Calculated properties

B3LYP-D4/C-PCM gives the intermediate in the aqueous oxidation of the Si-Ge bond of SiH(GeH3)(OH)-GeH3 (a cluster model of SiGe) by H2O2 with NH3 (3 further explicit waters, etchant at 1 mol/L, its parts already together, multistep oxidation; at this point: adduct) a Si–Ge_LG distance (LG: leaving group) of 2.406 Å.